First-principles data

Formula & Symmetry & System & Theory & Remark & Result \\
\hline
TiSnPb$_{2}$O$_{6}$ & Pmm2 & +4.5% shear strain between [100] and [001] & CHGNet 0.3.0 (machine-learned potential) & - & energy relative to the unstrained structure 2.234 meV per atom; σ$_{shear}$ 0.804 GPa \\
zinc-blende GaN & F$\bar{4}$3m & +1.6% uniaxial strain along [001] & revPBE+D3 & - & energy relative to the unstrained structure 1.394 meV per atom; uniaxial tensile stress (negative in compression) 2.575 GPa \\
Ti7NbC4 & R3m & +1.2% biaxial strain in the (10-10) plane & PET-MAD-S 1.6 (machine-learned potential) & - & energy relative to the unstrained structure 2.087 meV per atom; avg. in-plane stress (+ = tension) 2.294 GPa \\
BAlSb$_{2}$ & R3m & +1% biaxial strain in the (0001) plane, other dimensions held & DFT (PBE) & - & energy relative to the unstrained structure 2.116 meV per atom; avg. in-plane stress (+ = tension) 1.364 GPa \\
WMo$_{3}$S$_{8}$ & - & nanosheet, +1.6% biaxial strain in its plane & DFT (PBE) & - & energy relative to the unstrained structure 7.146 meV per atom; mean normal membrane stress (tension positive) 2.507 N/m \\
copper tantalum niobium telluride Cu$_6$TaNbTe$_8$ & P$\bar{4}$2m & biaxial ε$_∥$ = -0.8%, (110) plane & PET-MAD-S 1.6 (machine-learned potential) & - & energy relative to the unstrained structure 0.640 meV per atom; avg. in-plane stress (+ = tension) -0.508 GPa \\
BaAlBO3F2 & P-62c & +1.5% uniaxial strain along [0001], other dimensions held & r2SCAN meta-GGA & - & energy relative to the unstrained structure 0.448 meV per atom; uniaxial tensile stress (negative in compression) 1.438 GPa \\
Cu$_{2}$Mg & I4/mmm & +3% uniaxial strain along [100] & DFT (PBE) & doubtful & energy relative to the unstrained structure -1.028 meV per atom \\
InMo$_{3}$Te$_{3}$ & P6$_{3}$/m & +1.5% biaxial strain in the (0001) plane & DFT-LDA & - & energy relative to the unstrained structure 2.165 meV per atom; avg. in-plane stress (+ = tension) 0.945 GPa \\
NiAs$_{2}$ & C2/c & +2% uniaxial strain along [001] & DFT (PBEsol) & - & energy relative to the unstrained structure 5.531 meV per atom; uniaxial tensile stress (negative in compression) 5.183 GPa \\
Al$_{3}$GaO$_{6}$ & Cm & +1.2% shear strain between [100] and [010] & PET-MAD-S 1.6 (machine-learned potential) & - & energy relative to the unstrained structure 0.526 meV per atom; σ$_{shear}$ 1.468 GPa \\
CdZnSi$_{2}$O$_{6}$ & Cm & +1.5% biaxial strain in the (010) plane, other dimensions held & DFT (PBEsol) & - & energy relative to the unstrained structure 5.684 meV per atom; avg. in-plane stress (+ = tension) 6.503 GPa \\
Pt2GeSi & Pmn21 & -1.5% biaxial strain in the (010) plane & PET-MAD-S 1.6 (machine-learned potential) & - & energy relative to the unstrained structure 4.306 meV per atom; avg. in-plane stress (+ = tension) -3.055 GPa \\
SnSi$_{2}$O$_{6}$ & C222 & +4.5% biaxial strain in the (001) plane & DFT (PBEsol) & - & energy relative to the unstrained structure 17.55 meV per atom; avg. in-plane stress (+ = tension) 3.958 GPa \\
Co & Fm-3m & +1.5% uniaxial strain along [111] & MACE-MPA-0 (machine-learned potential) & - & energy relative to the unstrained structure 2.609 meV per atom; uniaxial tensile stress (negative in compression) 5.046 GPa \\
rhombohedral WS$_{2}$ & - & -2.25% biaxial strain in the (0001) plane, other dimensions held & PET-OMat-S+D3(BJ) (machine-learned potential) & - & energy relative to the unstrained structure 16.87 meV per atom; avg. in-plane stress (+ = tension) -7.091 GPa \\
TiZrSn$_{2}$O$_{6}$ & Pmm2 & +3% uniaxial strain along [010], other dimensions held & MACE-MPA-0 (machine-learned potential) & doubtful: it relaxed to a cell whose proportions differ from the given one's by over 8% & energy relative to the unstrained structure 5.540 meV per atom; uniaxial tensile stress (negative in compression) 3.881 GPa \\
polar orthorhombic ZrO$_{2}$ & - & -1.2% biaxial strain in the (100) plane & PET-OMat-S (machine-learned potential) & - & energy relative to the unstrained structure 4.224 meV per atom; avg. in-plane stress (+ = tension) -4.811 GPa \\
MoSnCu$_{6}$S$_{8}$ & Pm & +1% biaxial strain in the (001) plane & PET-MAD-S 1.6 (machine-learned potential) & - & energy relative to the unstrained structure 1.379 meV per atom; avg. in-plane stress (+ = tension) 1.172 GPa \\
IrCoCl$_{6}$ & - & nanosheet, +1.5% biaxial strain in its plane & DFT (PBE) & - & energy relative to the unstrained structure 2.988 meV per atom; mean normal membrane stress (tension positive) 0.899 N/m \\
Ni$_{6}$PtFe & P4/mmm & +3.6% shear strain between [110] and [001] & EAM (force field) & - & energy relative to the unstrained structure 5.252 meV per atom; σ$_{shear}$ 4.163 GPa \\
ZrCuSiAs & P4/nmm & +2% biaxial strain in the (001) plane, other dimensions held & PET-OMAD-S (machine-learned potential) & - & energy relative to the unstrained structure 11.72 meV per atom; avg. in-plane stress (+ = tension) 5.750 GPa \\
NbTaO$_{5}$ & Cm & -2.25% biaxial strain in the (001) plane, other dimensions held & PET-MAD-S 1.6 (machine-learned potential) & - & energy relative to the unstrained structure 16.93 meV per atom; avg. in-plane stress (+ = tension) -7.141 GPa \\
PbSi$_{5}$ & P3m1 & +2.4% uniaxial strain along [0001], other dimensions held & MACE-MPA-0 (machine-learned potential) & - & energy relative to the unstrained structure 5.165 meV per atom; uniaxial tensile stress (negative in compression) 2.848 GPa \\